DFT results

At the rev-vdW-DF2 level, ZnSiPAs [R3m, rhombohedral] shows an electronic density of states near the Fermi level (within about 0.4 eV) of 0.260 states/eV per atom.
At the PBE level, HfZr3Al4N8 [P-3m1, trigonal] shows an electronic density of states near the Fermi level (within about 0.4 eV) of 0.240 states/eV per atom and a formation energy referenced to the P-3m1 phases of ZrAlN2 and HfAlN2 of -1.426 meV per atom.
According to GFN1-xTB (tight binding), Sb substituting for Se (next to 3 Nb) in NbWSe4 [P-6m2] (1 in 16) has an electronic density of states near the Fermi level (within about 0.4 eV) of 0.606 states/eV per atom.
According to LDA, a 2D slab of TaWTe2S2 has an electronic density of states near the Fermi level (within about 0.4 eV) of 0.531 states/eV per atom.
At the PBE level, the neutral H interstitial (H_{i}) in 211 MAX phase Nb2AlC (periodic cell with 32 atoms) shows an electronic density of states near the Fermi level (within about 0.4 eV) of 0.360 states/eV per atom.
At the PBE level, a vanadium dopant on a Ti site (site 1 of 3) in TaTi3Si3Ge [Pmm2, orthorhombic] (1 out of 12) shows an electronic density of states near the Fermi level (within about 0.4 eV) of 0.605 states/eV per atom.
At the PBE level, a Ta dopant on a Mo site (Ta_{Mo}) (next to 6 Mo and 2 W) in WMo3 [Immm, orthorhombic] (16.7% Ta-doped) shows an electronic density of states near the Fermi level (within about 0.4 eV) of 0.511 states/eV per atom.
According to PBEsol, Ir3TeSe5 [Cm, monoclinic] has an electronic density of states near the Fermi level (within about 0.4 eV) of 0.220 states/eV per atom and a formation energy referenced to the C2/m phases of IrTe2 and IrSe2 of 2.977 meV per atom.
According to r²SCAN, Al4HfZrC5 [R3m, rhombohedral] has an electronic density of states near the Fermi level (within about 0.4 eV) of 0.142 states/eV per atom.
At the PBE level, a Eu dopant on a Ba site (Eu_{Ba}) in BaSr [Pm-3m, cubic] (1 out of 16) shows an electronic density of states near the Fermi level (within about 0.4 eV) of 1.619 states/eV per atom, an electron spin polarization in an energy window around E_F of 7.64 %, a total spin magnetic moment of the cell of 7.525 μB and a maximum local spin moment of 7.131 μB.
According to PBEsol, CrMoN2 [P3m1, trigonal] has an electronic density of states near the Fermi level (within about 0.4 eV) of 0.557 states/eV per atom.
At the GFN1-xTB (tight binding) level, a neutral Se-site vacancy (V_{Se}) (site 3 of 4) in TaMo3Se8 [P-6m2, hexagonal] (periodic cell with 36 atoms) shows an electronic density of states near the Fermi level (within about 0.4 eV) of 0.330 states/eV per atom.
At the PBE level, In3Sn [I4/mmm, tetragonal] shows an electronic density of states near the Fermi level (within about 0.4 eV) of 0.467 states/eV per atom, a frequency of the highest optical mode at Γ in the computed cell of 101.7 cm⁻¹, an unscreened plasma energy averaged over polarisation directions of 8.840 eV, a Drude ħω_p (ab-plane component) of 8.579 eV, an unscreened plasma frequency along c of 9.338 eV and a ρ_0λ averaged over transport directions of 8.432 10⁻¹⁶ Ω m².
According to PBEsol, a Zn dopant on a Pd site (Zn_{Pd}) in IrPdSi2 [Pmn2_1, orthorhombic] (12.5% Zn-doped) has an electronic density of states near the Fermi level (within about 0.4 eV) of 0.240 states/eV per atom.
According to PBEsol, a neutral Ta vacancy (site 2 of 2) in TiTaNbO6 [C2/m] (36-atom cell) has an electronic density of states near the Fermi level (within about 0.4 eV) of 0.196 states/eV per atom.
At the MS2 level, a neutral Zr vacancy (14-fold site) in Zr2TiPtSi4 [Pm] (32-atom cell) (remark: doubtful: the average over energy may be far from the value at the Fermi level itself, and can even change the other way) shows an electronic density of states near the Fermi level (within about 0.4 eV) of 0.493 states/eV per atom.
According to r²SCAN, a neutral Ge-site vacancy (V_{Ge}) in Ti2SiGe [C2/m, monoclinic] (periodic cell with 28 atoms) has an electronic density of states near the Fermi level (within about 0.4 eV) of 0.647 states/eV per atom.
At the r²SCAN level, a N dopant on an O site (N_{O}) in osmium trioxide [Pm-3m, cubic] (1 out of 24) shows an electronic density of states near the Fermi level (within about 0.4 eV) of 0.336 states/eV per atom.
At the PW91 level, Ru2RhNiAl4 [Cmmm] shows an electronic density of states near the Fermi level (within about 0.4 eV) of 0.372 states/eV per atom.
According to PBE+D3(BJ), a Bi dopant on a Te site (Bi_{Te}) in trigonal iridium ditelluride (1 out of 18) has an electronic density of states near the Fermi level (within about 0.4 eV) of 0.443 states/eV per atom.
At the PBEsol level, hexagonal yttrium disilicide shows an electronic density of states near the Fermi level (within about 0.4 eV) of 0.523 states/eV per atom.
At the PBE level, a Ni dopant on a Pd site (Ni_{Pd}) in iron palladium [R-3m, rhombohedral] (1 out of 16) shows an electronic density of states near the Fermi level (within about 0.4 eV) of 0.980 states/eV per atom, an electron spin polarization in an energy window around E_F of -64.82 %, a total spin magnetic moment of the cell of 50.85 μB and a maximum local spin moment of 2.915 μB.
At the r²SCAN level, a neutral Ta-site vacancy (V_{Ta}) in TiTaC [Imma, orthorhombic] (periodic cell with 24 atoms) shows an electronic density of states near the Fermi level (within about 0.4 eV) of 0.567 states/eV per atom.
At the BLYP level, a neutral Hf-site vacancy (V_{Hf}) in HfZr2CN2 [P3m1, trigonal] (periodic cell with 24 atoms) shows an electronic density of states near the Fermi level (within about 0.4 eV) of 0.191 states/eV per atom.